Computed values

According to LAK ΔSCF on r2SCAN geometries, an O atom (neighbours Ga at 1.83 Å (which has 4 O), Ga at 1.93 Å (4 O), Ga at 2.13 Å (5 O), Zn at 2.24 Å (4 O)) in amorphous Ga-Zn oxide (Ga:Zn = 5:1) (defect-free, quenched sample 1) (remark: not checked against measurements; a learned potential made the glass) has a core-level O 1s binding-energy shift (relative to its element's mean in the defect-free film) of 0.32 eV. According to LAK ΔSCF on r2SCAN geometries, an O atom (neighbours Ga at 1.85 Å (which has 4 O), Zn at 1.95 Å (4 O), In at 2.01 Å (5 O)) in low-density amorphous structure of InGaZnO$_4$ at 5.24 grams per cubic centimetre (quenched sample no. 6, free of defects) (remark: not checked against measurements; a learned potential made the glass) has a core-level O 1s binding-energy shift (relative to its element's mean in the defect-free film) of -0.51 eV. According to HSE06 ΔSCF on r2SCAN+rVV10 geometries, an O atom (in a molecule with no bond to the surface; bonded to C; accepting an H bond from O) of intact adsorbed CF3COOH on SiO$_2$ (amorphous, 4.1 surface OH per nm²) (coverage 0.69 × 10¹⁴ cm⁻²) (remark: not checked against measurements; one small patch, and a learned potential made the glass; the surface is metastable, as it has a lower form) has a core-level O 1s binding-energy shift (relative to O bonded to C in gaseous CF3COOH) of -0.71 eV. According to HSE06 ΔSCF, an O atom (bonded to 3 Si at 1.75 to 1.88 Å; 4.6 Å from the defect's centre; 4.8 Å into the amorphous SiO2 from the interface) at an O vacancy (charge +2; 4.4 Å into the amorphous SiO2 from the interface) in a stack of amorphous InGaZnO$_4$ with an amorphous SiO$_2$ overlayer (model #2) (remark: atoms' shifts narrowly missed their lab check; one small model of the interface; not converged with the cell's size; includes this model's interface dipole) has a core-level O 1s binding-energy shift (relative to the mean line inside the amorphous InGaZnO4 without the defect) of 4.99 eV. According to HSE06 ΔSCF on r2SCAN geometries, F$_{O}$ in rutile tin dioxide [No. 136] (charge +1, atom: O with 3 Sn at 2.04 to 2.11 Å and 1 F at 2.60 Å, 2.6 Å from the defect) (remark: such values missed their lab check) has a core-level O 1s binding-energy shift (relative to the perfect crystal) of 0.73 eV. At the HSE06 ΔSCF on r2SCAN geometries level, Hg$_{Zn}$ in wurtzite zinc oxide [No. 186] (charge 0, atom: O with 3 Zn at 1.96 Å and 1 Hg at 2.24 Å, 2.2 Å from the defect) (remark: such values missed their lab check) shows a core-level O 1s binding-energy shift (relative to the perfect crystal) of -0.23 eV. According to PBEsol ΔSCF on r2SCAN geometries, the H$_{i}$–O$_{i}$ center in alpha-alumina (charge +1, atom: O with 1 H at 1.05 Å, 4 Al at 1.91 to 2.29 Å and 1 O at 2.39 Å, 1.1 Å from the defect) (remark: such values missed their lab check) has a core-level O 1s binding-energy shift (relative to the perfect crystal) of 1.78 eV. At the PBEsol ΔSCF on HSE06 geometries level, an O atom (bonded to 4 Hf at 2.13 to 2.28 Å; 4.8 Å into the amorphous HfO2 from the interface) in a stack of amorphous HfO2 on amorphous In2O3 (remark: atoms' shifts narrowly missed their lab check; one small model of the interface; includes this model's interface dipole) shows a core-level O 1s binding-energy shift (relative to the mean line inside the amorphous In2O3) of 0.03 eV, an initial-state part of the O 1s shift (relative to the mean line inside the amorphous In2O3) of -0.44 eV and a final-state (screening) part of the O 1s shift (relative to the mean line inside the amorphous In2O3) of 0.47 eV. At the HSE06 ΔSCF level, an O atom (bonded to 1 Al at 1.84 Å and 3 Zr at 2.06 to 2.65 Å; 2.4 Å from the defect's centre; 0.6 Å into the amorphous ZrO2 from the interface) at an O vacancy (charge 0; 1.7 Å into the amorphous ZrO2 from the interface) in a stack of amorphous ZrO$_2$ on an amorphous Al$_2$O$_3$ substrate (remark: atoms' shifts narrowly missed their lab check; one small model of the interface) shows a core-level O 1s binding-energy shift (relative to the same atom without the defect) of -0.10 eV. At the r2SCAN ΔSCF level, an O atom (neighbours Ga at 1.83 Å (which has 4 O), Ga at 1.88 Å (4 O), Zn at 2.02 Å (4 O)) in a-InGaZnO (In:Ga:Zn = 1:3:2) (quenched sample no. 5, free of defects) (remark: not checked against measurements; a learned potential made the glass) shows a core-level O 1s binding-energy shift (relative to its element's mean in the defect-free film) of -0.13 eV. At the HSE06 ΔSCF on r2SCAN geometries level, the Vac$_{Mg}$–H$_{i}$ center in periclase (magnesium oxide) (charge -1, atom: O with 5 Mg at 1.99 to 2.05 Å, 2.2 Å from the defect) (remark: such values missed their lab check) shows a core-level O 1s binding-energy shift (relative to the perfect crystal) of -1.13 eV. According to HSE06 ΔSCF, an O atom (bonded to 2 Si at 1.66 to 1.68 Å and 1 Hf at 2.71 Å; 2.3 Å into the amorphous SiO2 from the SiO2/HfO2 interface nearest the channel's upper face) in a stack of HfO$_2$/nitrided SiO$_2$/Si(001) (remark: atoms' shifts narrowly missed their lab check; one small model of the interface) has a core-level O 1s binding-energy shift (relative to the mean line inside the amorphous SiO2 on the channel's upper face) of 0.19 eV. At the r2SCAN ΔSCF level, an O atom (neighbours Zn at 1.95 Å (which has 4 O), Zn at 1.97 Å (3 O), Zn at 2.00 Å (4 O), In at 2.30 Å (5 O); 1.88 Å from the defect) at an O vacancy (charge +2; the missing O was bonded to 1 In and 3 Zn; nearest metals In at 2.0 Å, Zn at 2.4 Å, Zn at 2.4 Å, Zn at 2.5 Å and Zn at 3.1 Å) in a-InGaZnO (In:Ga:Zn = 1:1:4) (remark: not checked against measurements; a learned potential made the glass; without the cell's charged background, about 0.2 eV higher per unit of positive charge) shows a core-level O 1s binding-energy shift (relative to its element's mean in the defect-free film) of 0.58 eV. At the r2SCAN ΔSCF level, an O atom (neighbours In at 2.04 Å (which has 5 O), In at 2.24 Å (5 O), In at 2.26 Å (6 O), In at 2.29 Å (7 O); 2.7 Å from the defect) at an O vacancy (charge 0; the missing O was bonded to 4 In; nearest metals In at 1.6 Å, In at 1.8 Å, In at 2.4 Å, In at 2.5 Å and In at 3.7 Å) in am-In$_2$O$_3$ (remark: not checked against measurements; a learned potential made the glass) shows a core-level O 1s binding-energy shift (relative to its element's mean in the defect-free film) of 0.36 eV. According to HSE06 ΔSCF on r2SCAN geometries, Vac$_{O}$ in anatase titanium dioxide (charge +2, atom: O with 2 Ti at 1.80 Å, part of the defect) (remark: such values missed their lab check) has a core-level O 1s binding-energy shift (relative to the perfect crystal) of 0.31 eV. At the PBEsol ΔSCF on r2SCAN+rVV10 geometries level, an O atom (in CO; bonded to C) of reacted tricarbonyl(2,3-dimethylbutadiene)ruthenium (split into C8H10O2Ru (on Al and Ru) and CO (on Ru)) on bare RuAl (110) substrate (coverage 1.00 × 10¹⁴ cm⁻²) (remark: not checked against measurements; other products may be lower) shows a core-level O 1s binding-energy shift (relative to O bonded to C in gaseous Ru(dmbd)(CO)3, after adding the adsorbate-free surface's work function) of -3.54 eV. At the r2SCAN ΔSCF level, an O atom (neighbours Zn at 1.88 Å (which has 3 O), In at 2.10 Å (5 O), In at 2.17 Å (6 O); 2.61 Å from the defect) at interstitial H (charge -1; as H on metal; nearest metals In at 1.8 Å, In at 2.0 Å, Ga at 3.2 Å, In at 3.3 Å and Zn at 3.5 Å) in a-InGaZnO (In:Ga:Zn = 10:1:1) (remark: not checked against measurements; a learned potential made the glass; usually not the lowest form at this charge; without the cell's charged background, about 0.2 eV higher per unit of positive charge) shows a core-level O 1s binding-energy shift (relative to its element's mean in the defect-free film) of -0.58 eV. According to RPBE ΔSCF on r2SCAN+rVV10 geometries, an O atom (bonded to C; O-C 1.14 Å) of intact adsorbed CoCp(CO)2 on Si-terminated bare CoSi$_2$(111) surface (outermost trilayer Si-Co-Si) (coverage 0.91 × 10¹⁴ cm⁻²) (remark: not checked against measurements; partly dissociated, with a bond stretched by over 18%) has a core-level O 1s binding-energy shift (relative to O bonded to C in gaseous CoCp(CO)2, after adding the adsorbate-free surface's work function) of -0.92 eV. According to PBEsol ΔSCF on HSE06 geometries, an O atom (bonded to 3 Al at 1.83 to 1.89 Å; 2.7 Å from the defect's centre; 1.3 Å into the amorphous Al2O3 from the interface) at Sn on Ga's site with added H (charge +2; 0.5 Å into the amorphous InGaZnO4 from the interface) in a stack of amorphous Al$_2$O$_3$ on an amorphous InGaZnO$_4$ substrate (remark: atoms' shifts narrowly missed their lab check; one small model of the interface; includes a wider rearrangement of the stack; atoms move off their sites; the band offset between the layers probably has the wrong sign) has a core-level O 1s binding-energy shift (relative to the mean line inside the amorphous InGaZnO4 without the defect) of 0.20 eV, an initial-state part of the O 1s shift (relative to the mean line inside the amorphous InGaZnO4 without the defect) of -1.08 eV and a final-state (screening) part of the O 1s shift (relative to the mean line inside the amorphous InGaZnO4 without the defect) of 1.28 eV. At the LAK ΔSCF on r2SCAN geometries level, an O atom (neighbours Zn at 1.93 Å (which has 4 O), In at 2.18 Å (5 O), In at 2.22 Å (5 O), In at 2.44 Å (6 O); 2.55 Å from the defect) at interstitial H (charge -1; as H on metal; nearest metals In at 1.9 Å, In at 2.1 Å, In at 3.6 Å, In at 3.7 Å and In at 3.8 Å) in amorphous In-Zn oxide (In:Zn = 2:1) (remark: not checked against measurements; a learned potential made the glass; usually not the lowest form at this charge; without the cell's charged background, about 0.2 eV higher per unit of positive charge) shows a core-level O 1s binding-energy shift (relative to its element's mean in the defect-free film) of -0.51 eV. According to r2SCAN ΔSCF on r2SCAN+rVV10 geometries, an O atom (in C7H5CoO2; bonded to C, and to Si of the surface) of reacted CoCp(CO)2 (inserted into a surface Si-Si bond) on silicon (100) surface in the 2×1 reconstruction with one fluorine atom bonded to each dimer atom (coverage 0.85 × 10¹⁴ cm⁻²) (remark: not checked against measurements; other products may be lower) has a core-level O 1s binding-energy shift (relative to O bonded to C in gaseous CoCp(CO)2) of -0.93 eV, an initial-state part of the O 1s shift (relative to O bonded to C in gaseous CoCp(CO)2) of 1.02 eV and a final-state (screening) part of the O 1s shift (relative to O bonded to C in gaseous CoCp(CO)2) of -1.95 eV. According to LAK ΔSCF on r2SCAN geometries, an O atom (bonded to 1 Ti at 1.83 Å and 2 Hf at 2.07 to 2.10 Å; 2.8 Å from the defect's centre; 1.8 Å into the amorphous HfO2 from the electrode's outer plane) at interstitial O (1.8 Å into the amorphous HfO2 from the electrode's outer plane) in a stack of TiN(001)/amorphous HfO$_2$/TiN(001) with an excess of 5.2 O atoms nm⁻² (remark: atoms' shifts narrowly missed their lab check; one small model of the interface; the stack has a lower, rebuilt form; includes a wider rearrangement of the stack; atoms move off their sites; the shift's zero is unsure by a few tenths of an eV) has a core-level O 1s binding-energy shift (relative to the mean line 3 to 5.5 Å from the metal in the amorphous HfO2 without the defect) of -0.40 eV. At the RPBE ΔSCF on r2SCAN+rVV10 geometries level, an O atom (bonded to C, and to Rh of the surface) of intact adsorbed CF3COOH on clean Rh(111) surface (coverage 1.01 × 10¹⁴ cm⁻²) (remark: not checked against measurements) shows a core-level O 1s binding-energy shift (relative to O bonded to C in gaseous CF3COOH, after adding the adsorbate-free surface's work function) of -4.05 eV. At the r2SCAN ΔSCF on r2SCAN+rVV10 geometries level, an O atom (bonded to H and C, and to Cu of the surface) of intact adsorbed EtOH on clean Cu(100) surface (coverage 0.99 × 10¹⁴ cm⁻²) (remark: not checked against measurements) shows a core-level O 1s binding-energy shift (relative to O bonded to H and C in gaseous EtOH, after adding the adsorbate-free surface's work function) of -1.17 eV, an initial-state part of the O 1s shift (relative to O bonded to H and C in gaseous EtOH, after adding the adsorbate-free surface's work function) of 1.95 eV and a final-state (screening) part of the O 1s shift (relative to O bonded to H and C in gaseous EtOH, after adding the adsorbate-free surface's work function) of -3.12 eV. At the HSE06 ΔSCF on r2SCAN geometries level, an O atom (neighbours Ga at 1.89 Å (which has 4 O), In at 2.22 Å (5 O), In at 2.23 Å (5 O), In at 2.44 Å (6 O); 1.75 Å from the defect) at an O vacancy (charge +2; the missing O was bonded to 2 In and 1 Ga; nearest metals Ga at 2.0 Å, In at 2.0 Å, In at 2.9 Å, In at 3.4 Å and Ga at 3.5 Å) in a-InGaZnO (In:Ga:Zn = 1:2:1) (remark: not checked against measurements; a learned potential made the glass; includes a lasting rearrangement of the glass; without the cell's charged background, about 0.2 eV higher per unit of positive charge) shows a core-level O 1s binding-energy shift (relative to its element's mean in the defect-free film) of 0.91 eV. At the LAK ΔSCF on r2SCAN geometries level, an O atom (neighbours Ga at 1.87 Å (which has 5 O), Zn at 1.97 Å (4 O), In at 2.11 Å (6 O); 3.07 Å from the defect) at an O vacancy (charge 0; the missing O was bonded to 1 In, 1 Ga and 1 Zn; nearest metals In at 1.4 Å, Zn at 1.9 Å, Zn at 2.7 Å, Ga at 3.1 Å and In at 3.4 Å) in a-InGaZnO (In:Ga:Zn = 4:2:3) (remark: not checked against measurements; a learned potential made the glass) shows a core-level O 1s binding-energy shift (relative to its element's mean in the defect-free film) of -0.96 eV. At the r2SCAN ΔSCF on r2SCAN+rVV10 geometries level, an O atom (bonded to C, and to Ir of the surface) of intact adsorbed HCOOH on clean Ir(111) surface (coverage 0.98 × 10¹⁴ cm⁻²) (remark: not checked against measurements) shows a core-level O 1s binding-energy shift (relative to O bonded to C in gaseous HCOOH, after adding the adsorbate-free surface's work function) of -1.06 eV, an initial-state part of the O 1s shift (relative to O bonded to C in gaseous HCOOH, after adding the adsorbate-free surface's work function) of 2.37 eV and a final-state (screening) part of the O 1s shift (relative to O bonded to C in gaseous HCOOH, after adding the adsorbate-free surface's work function) of -3.43 eV. According to PBEsol ΔSCF on HSE06 geometries, an O atom (bonded to 3 Ga at 1.78 to 1.94 Å; 2.9 Å from the defect's centre; 1.3 Å into the β-Ga2O3 from the interface) at an O vacancy with added F (charge +1; 1.1 Å into the β-Ga2O3 from the interface) in a stack of amorphous-Al$_2$O$_3$/β-Ga$_2$O$_3$($\bar{2}$01) stack (remark: atoms' shifts narrowly missed their lab check; one small model of the interface; the glass has partly ordered) has a core-level O 1s binding-energy shift (relative to the mean line inside the β-Ga2O3 without the defect) of 0.48 eV, an initial-state part of the O 1s shift (relative to the mean line inside the β-Ga2O3 without the defect) of 0.26 eV and a final-state (screening) part of the O 1s shift (relative to the mean line inside the β-Ga2O3 without the defect) of 0.22 eV. At the HSE06 ΔSCF level, an O atom (bonded to 2 Si at 1.62 to 1.73 Å with an angle of 126°; 2.3 Å from the defect's centre; 0.4 Å into the Si from the interface) at interstitial H (charge -1; 2.5 Å into the Si from the interface) in a stack of SiO2 on Si(001) (model 2) (remark: atoms' shifts narrowly missed their lab check; one small model of the interface) shows a core-level O 1s binding-energy shift (relative to the same atom without the defect) of -1.11 eV. At the PBEsol ΔSCF on r2SCAN+rVV10 geometries level, an O atom (bonded to 2 O, and to Al of the surface) of intact adsorbed O3 on clean Al(111) surface (coverage 0.91 × 10¹⁴ cm⁻²) (remark: not checked against measurements; at best metastable, as a reacted form is lower) shows a core-level O 1s binding-energy shift (relative to O bonded to 2 O in gaseous O3, after adding the adsorbate-free surface's work function) of -9.65 eV. According to r2SCAN ΔSCF on HSE06 geometries, an O atom (bonded to 1 Si at 1.61 Å and 1 Hf at 2.12 Å with an angle of 126°; 0.7 Å into the amorphous SiO2 from the interface) in a stack of interface model of orthorhombic Hf$_{0.5}$Zr$_{0.5}$O$_2$(100) on a-SiO$_2$ (remark: atoms' shifts narrowly missed their lab check; one small model of the interface; the alloy is an ordered stand-in; includes this model's interface dipole) has a core-level O 1s binding-energy shift (relative to the mean line inside the orthorhombic Hf0.5Zr0.5O2) of -0.24 eV. At the LAK ΔSCF on r2SCAN geometries level, an O atom (of a hydroxyl; neighbours Zn at 2.04 Å (which has 5 O), Zn at 2.05 Å (4 O), Ga at 2.11 Å (5 O); H at 0.974 Å; 0.97 Å from the defect) at interstitial H (charge -1; as a hydroxyl; nearest metals Zn at 2.5 Å, Zn at 2.6 Å, Zn at 2.7 Å, Ga at 2.8 Å and Ga at 2.8 Å) in a-InGaZnO (In:Ga:Zn = 1:3:6) (remark: a learned potential made the glass; metals trap two of the electrons, and in HSE06 such forms are almost never as stable as charge +1; without the cell's charged background, about 0.2 eV higher per unit of positive charge) shows a core-level O 1s binding-energy shift (relative to its element's mean in the defect-free film) of 1.60 eV.